First-principles data

Calculations on Cd3ZnSeTe3 [R3m] with r²SCAN yield a cell volume per atom of 31.9 Å³ per atom. Calculations on tetragonal La2Rh4NiPtB2 [No. 139] with HSE06 yield a cell volume per atom of 15.2 Å³ per atom. With BEEF-vdW, we obtain for monoclinic MoAu [No. 11] a cell volume per atom of 17.6 Å³ per atom. With HSEsol, we obtain for cubic Ru4NiPt3P4 [No. 215] a cell volume per atom of 13.6 Å³ per atom.